Simulation summary

When ScNbO₄ (P2₁, no. 4) (constrained to the AlNbO₄ lattice) is calculated with r²SCAN, the hole mass (harmonic mean over directions) is 1.778 m_e.
When GaInAlN3 (P3m1) is calculated with GGA-PBE, the hole mass (harmonic mean over directions) is 0.708 m_e.
We ran GGA-PBEsol on ZnSiN₂ (P3m1, no. 156) and found that its hole mass (harmonic mean over directions) is 0.619 m_e, its shear modulus (Hill average) is 94.31 GPa, its Young's modulus (Hill average) is 241.6 GPa, its elastic constant C11 is 319.3 GPa and its elastic constant C12 is 125.3 GPa.
When ScIn3O6 (R3) (+1% uniaxial strain along [11-20]) is calculated with GGA-PBEsol (remark: doubtful), the hole mass (harmonic mean over directions) is 1.886 m_e.
When LiSbF₄ (R3̄m, no. 166) is calculated with GGA-PBE (remark: doubtful), the hole mass (harmonic mean over directions) is 6.475 m_e.
We ran r²SCAN on Na₂ZnPbO₄ (C222₁, no. 20) and found that its hole mass (harmonic mean over directions) is 1.210 m_e.
We ran LDA on Hf₃ZrS₅Se₃ (Pm, no. 6) (+1.5% strain applied along the [100] axis) (remark: doubtful: the gap is so narrow that the bands may be inverted) and found that its hole mass (harmonic mean over directions) is 0.328 m_e.
We ran GGA-PBEsol on TaSbO₅ (Amm2, no. 38) and found that its hole mass (harmonic mean over directions) is 1.937 m_e.